1. triclinic C₁₆H₂₂Br₆F₂P₂Sn [No. 2]: rVV10 (remark: doubtful) reciprocal of the direction-averaged inverse hole effective mass 2.263 m_e
2. trigonal ordered Si₀.₅Ge₀.₅C [No. 156], P = 2 GPa: r²SCAN reciprocal of the direction-averaged inverse hole effective mass 0.553 m_e
3. cubic SnS₂ [No. 227]: PBEsol reciprocal of the direction-averaged inverse hole effective mass 0.799 m_e
4. monoclinic BaTiS₄ [No. 15], -1% (100) biaxial strain: PBEsol (remark: doubtful) reciprocal of the direction-averaged inverse hole effective mass 1.022 m_e
5. trigonal Cs₂MnF₆ [No. 164], +2% (0001) biaxial strain: LDA (remark: doubtful) reciprocal of the direction-averaged inverse hole effective mass 8.639 m_e
6. monoclinic Al₃AsS₃ [No. 8]: LDA reciprocal of the direction-averaged inverse hole effective mass 0.629 m_e
7. tetragonal AgGa₄AlSe₈ [No. 111], same cell size and shape as AgIn₄AlSe₈: r²SCAN (remark: doubtful) reciprocal of the direction-averaged inverse hole effective mass 1.368 m_e
8. rhombohedral ordered Mg₀.₈Zn₀.₂Se [No. 166]: BEEF-vdW reciprocal of the direction-averaged inverse hole effective mass 0.627 m_e
9. zinc-blende BeTe, +2.4% [110] uniaxial strain, lateral dimensions fixed: LDA reciprocal of the direction-averaged inverse hole effective mass 0.280 m_e, strain energy E_s 4.416 meV per atom, σ (uniaxial, tension positive) 2.859 GPa
10. monoclinic C₈H₇SbO₂ [No. 4]: r²SCAN (remark: doubtful) reciprocal of the direction-averaged inverse hole effective mass 4.236 m_e
11. trigonal Al₆Te₂Se₃S [No. 156], +2% biaxial strain parallel to (0001), zero out-of-plane strain: rev-vdW-DF2 reciprocal of the direction-averaged inverse hole effective mass 0.405 m_e, strain energy E_s 6.576 meV per atom, mean in-plane stress σ_∥ (positive = tensile) 1.972 GPa
12. orthorhombic GaAlSe₃ [No. 36], under uniaxial strain of -1% in the [001] direction: BEEF-vdW reciprocal of the direction-averaged inverse hole effective mass 0.848 m_e, strain energy E_s 0.414 meV per atom, σ (uniaxial, tension positive) -0.498 GPa
13. triclinic C₄H₁₂F₄O₂S₂Sn₂ [No. 2], P = 4.5 GPa: r2SCAN+rVV10 (remark: doubtful) reciprocal of the direction-averaged inverse hole effective mass 1.752 m_e
14. monoclinic CaMnCl₄ [No. 10]: MGGAC (remark: doubtful) reciprocal of the direction-averaged inverse hole effective mass 2.094 m_e
15. rhombohedral In₂MoWN₆ [No. 146]: optB88-vdW reciprocal of the direction-averaged inverse hole effective mass 0.909 m_e
16. SiO2 [P212121]: r²SCAN reciprocal of the direction-averaged inverse hole effective mass 1.819 m_e
17. POF [P21], +3.6% uniaxial strain along [001]: LDA (remark: doubtful: the cell may not be fully relaxed) reciprocal of the direction-averaged inverse hole effective mass 1.261 m_e
18. triclinic C₁₀H₁₀Cl₂HgN₆O₂ [No. 2], P = 6 GPa: rVV10 reciprocal of the direction-averaged inverse hole effective mass 1.498 m_e
19. tetragonal NaMgSb [No. 129], under uniaxial strain of +2% in the [110] direction: LAK reciprocal of the direction-averaged inverse hole effective mass 0.331 m_e, σ (uniaxial, tension positive) 0.424 GPa
20. Cu6TaVTe8 [P-4m2], +3% biaxial strain in the (110) plane, other dimensions held: PBEsol reciprocal of the direction-averaged inverse hole effective mass 0.409 m_e, strain energy E_s 10.66 meV per atom, mean in-plane stress σ_∥ (positive = tensile) 2.210 GPa
21. monoclinic C₁₈H₁₅NO₂ [No. 4]: r2SCAN+D3(BJ) (remark: doubtful: the cell isn't fully relaxed) reciprocal of the direction-averaged inverse hole effective mass 4.685 m_e
22. trigonal W₂Mo₂SeTe₇ [No. 156], under uniaxial strain of +2% in the [11̄00] direction: TASK reciprocal of the direction-averaged inverse hole effective mass 1.220 m_e
23. C7H8N4Se [P21]: LDA (remark: doubtful) reciprocal of the direction-averaged inverse hole effective mass 3.441 m_e
24. trippkeite (CuAs₂O₄), -0.75% (110) biaxial strain: rev-vdW-DF2 (remark: doubtful) reciprocal of the direction-averaged inverse hole effective mass 3.070 m_e
25. monoclinic C₄O₂Se₄ [No. 14], -0.75% (010) biaxial strain: rVV10 (remark: doubtful) reciprocal of the direction-averaged inverse hole effective mass 2.440 m_e
26. Sb4S3Se3, sheet, +1% biaxial strain in its plane: r²SCAN reciprocal of the direction-averaged inverse hole effective mass 0.389 m_e, strain energy E_s 0.851 meV per atom, average in-plane stress (tensile positive) 0.402 N/m
27. monoclinic NaMg₂AlSeS₃ [No. 8], +2% biaxial strain parallel to (010), zero out-of-plane strain: PBEsol (remark: doubtful) reciprocal of the direction-averaged inverse hole effective mass 1.758 m_e
28. triclinic C₁₈H₁₄O₂S₂ [No. 2]: LDA (remark: doubtful) reciprocal of the direction-averaged inverse hole effective mass 1.520 m_e
29. monoclinic C₂N₄O₄Se₃ [No. 15]: r2SCAN+D4 (remark: doubtful) reciprocal of the direction-averaged inverse hole effective mass 3.621 m_e
30. triclinic Mg₄Sn₃GeAs₈ [No. 1], under uniaxial strain of +2% in the [001] direction: PBEsol reciprocal of the direction-averaged inverse hole effective mass 0.159 m_e, strain energy E_s 1.733 meV per atom, σ (uniaxial, tension positive) 1.071 GPa
31. triclinic C₃H₆Cl₆Si₃ [No. 2]: rev-vdW-DF2 reciprocal of the direction-averaged inverse hole effective mass 2.825 m_e
32. trigonal NaLiZnS₂ [No. 156], +0.75% (0001) biaxial strain: rSCAN reciprocal of the direction-averaged inverse hole effective mass 0.792 m_e, strain energy E_s 0.689 meV per atom, mean in-plane stress σ_∥ (positive = tensile) 0.883 GPa